crystal & space group & measured & theory & remark & formation enthalpy [eV atom⁻¹] \\
\hline
β-Sn3N4 & P63/m & - & PBEsol & doubtful: two programs disagree under PBEsol & 0.22 \\
rubidium potassium calcium hydride RbKCaH4 & I4mm & - & rev-vdW-DF2 & - & -0.40 \\
Y4Ga2O & I4/mmm & - & r2SCAN & - & -1.34 \\
Zr2SiGeO8 & I-4 & - & LDA & - & -3.24 \\
sodium beryllium antimonide NaBeSb & P-6m2 & - & r2SCAN & - & -0.27 \\
RbCdPBr3Cl3 & P1 & - & PET-OMAD-S (machine-learned potential) & - & -0.99 \\
Ru-Cu-Al compound Ru2CuAl3 & Cmmm & - & rSCAN & doubtful: it includes the strain energy of another functional's geometry & -0.66 \\
FeGa2 & Fm-3m & - & HSE06 & not the ground state; doubtful & 0.63 \\
Sr-Cu-Ga-Sn compound SrCu2GaSn & Imm2 & - & HSE06 & - & -0.29 \\
Tl2CuSbS4 & I-42m & - & HSE06 & - & -0.21 \\
Ti-Cu-Al compound Ti2CuAl5 & Cmmm & - & optB88-vdW & - & -0.43 \\
Ta-Al compound Ta2Al & P63/mmc & Ta2Al (P42/mnm): formation enthalpy = -34.2 kJ/mol (298 K, Knudsen effusion mass spectrometry) & LDA & - & -0.11 \\